First-principles data

[DFT (r2SCAN)] C15b Laves phase CaMgNi4: slope of ω(P) for the highest-energy phonon = 6.4 cm-1/GPa, Grüneisen parameter of the highest-frequency mode = 2.62, minimum mode Grüneisen parameter for frequencies at or above 50 cm-1 = 0.3, bulk modulus = 116 GPa